Simulation summary

rev-vdW-DF2 predicts that MoSnTe4 in P3m1 has a mean atomic volume of 28 Å3/atom. GGA-PBE predicts that SrMn2O4 in C2/c (+0.5% uniaxial strain along [100]) has a calculated band-gap energy of 1.2 eV. PET-OMat-S (machine-learned potential) predicts that TaNbCN in P3m1 (+1% biaxial strain in the (0001) plane) has a mean atomic volume of 11 Å3/atom. rSCAN predicts that BaSrTi2O6 in P4mm (+1.5% biaxial strain in the (001) plane) has a mean atomic volume of 13 Å3/atom.